DFT results

non-crystalline HfO$_2$ with 6.7 surface OH groups per square nanometer, tetrakis(dimethylamido)hafnium adsorbed on a full inhibitor layer of acetic acid (bound by AcOH + OH* → C2H3O2* + H2O; 6.7 per nm²), less one molecule per cell,, supercell area of 1.19 nm² / optB88-vdW//r2SCAN+rVV10 (remark: not checked against measurements; one patch of a glass that a learned potential made) / molecular adsorption energy (negative if bound) -1.27 eV
bare TiN(100) slab, reaction [C6H6N]* + GaCl3 → Cl* + [C6H6N]GaCl2 at a full inhibitor layer of aniline (bound by aniline → C6H6N* + ½ H2; 4.5 per nm²), supercell area of 1.78 nm² / r2SCAN+rVV10 (remark: an unconfirmed saddle) / d(Ga–N) of the reacting pair at the TS 2.89 Å / d(Cl–Ti) of the reacting pair at the TS 2.63 Å / d(Ga–Cl) of the reacting pair at the TS 2.33 Å